Computed values

Calculations on Ag2HgSiOTe3 (Cm) with hybrid DFT (HSE06) yield a mean distance between the O site and its first-shell neighbors of 1.579 Å.

With DFT (PBEsol), we obtain for MnTiVO4 (Cm) (remark: not the ground state) a mean distance between the O site and its first-shell neighbors of 2.083 Å.